DFT results

When As on Si's site next to Ga on Si's site in α-quartz SiO2 in P3221 (charge -1, spin 1/2, about C1 symmetry, nucleus: O with 1 Si at 1.62 Å and 1 As at 1.88 Å, 1.88 Å from the atom with the most spin) is calculated with PBEsol on HSE06 geometries (remark: this charge is never the stable one), the isotropic ¹⁷O hyperfine coupling a is -85.8 MHz, the axial ¹⁷O hyperfine coupling b (A∥ = a + 2b) is -40.4 MHz and the net spin on the atom (in its Voronoi cell) is 0.241 electrons.

When Ag on Zn's site next to Li on Zn's site in wurtzite ZnO in P63mc (charge 0, spin 1, about Cs symmetry, nucleus: O with 2 Zn at 1.98 Å, 1 Li at 2.05 Å and 1 Ag at 2.10 Å, 2.1 Å from the atom with the most spin) is calculated with DD-PBE0 on HSE06 geometries, the isotropic ¹⁷O hyperfine coupling a is -22.4 MHz, the axial ¹⁷O hyperfine coupling b (A∥ = a + 2b) is -36.4 MHz, the quadrupole coupling eQVzz/h of ¹⁷O is -9.42 MHz and the net spin on the atom (in its Voronoi cell) is 0.494 electrons.